Computed values

crystal  space group  system  functional  result
Lu2Se3  C2/m  -  r2SCAN+rVV10  atomic volume 24.3 Å³ per atom
Ba2CoTaO6  P4/mbm  -  r2SCAN+U  largest atom-resolved magnetic moment 2.84 μB; spontaneous magnetization 0.00 T; energy by which FM order is favored over the best competing order -155 meV per magnetic atom
MgIn2Se4  C2/m  gap: G0W0, wavelength: 589, thickness: 500  r2SCAN+rVV10 with independent particles and G0W0's gap, at 589 nm  refractive index n at 589 nm (below the direct band gap) 2.63; birefringence Δn at 589 nm for a photon energy below the direct gap 0.075
ZrRuSi  Pnma  -  r2SCAN meta-GGA  net magnetization 0.00 μ_B/atom
GdLu₃S₆  R3  -  GGA-PBE  largest atom-resolved magnetic moment 6.88 μB; spontaneous magnetization 0.33 T; energy by which FM order is favored over the best competing order 0.0 meV per magnetic atom
KSbTe₂  R3̄m  -  r2SCAN meta-GGA  signed distance to the hull of all other phases (positive above) -5 meV atom⁻¹
HgTa₃S₆  P6₃22  spin-unpolarized  r2SCAN meta-GGA  theoretical energy gap 0.00 eV
HfBe₃B₂  P6/mmm  -  GGA-PBE  density 6.94 g/cm³; signed distance to the hull of all other phases (positive above) 349 meV atom⁻¹; E_coh 5.17 eV per atom; DOS(E_F) 0.28 per eV per atom